Computed values

We ran PBEsol on the point defect In_Ti in cubic SrTiO₃ (25% In doping) (remark: doubtful) and found that its net spin moment of the cell is 0.218 μB and its largest spin moment on one atom is 0.019 μB. When a neutral Al vacancy (site 6 of 9) in Al12As9SbP2 (space group Pm) (24-atom cell) is calculated with PBE (remark: doubtful), the net spin moment of the cell is 0.161 μB and the largest spin moment on one atom is 0.023 μB.